DFT results

R-Nb2O5; r2SCAN meta-GGA; Fröhlich α (electrons) 1.83; electron polaron stabilization energy 166 meV; polaron effective mass m*p (electron) 1.0 m0; Fröhlich electron-phonon coupling parameter for holes 3.59; E_bind of the hole polaron 335 meV; mean longitudinal optical phonon energy 89 meV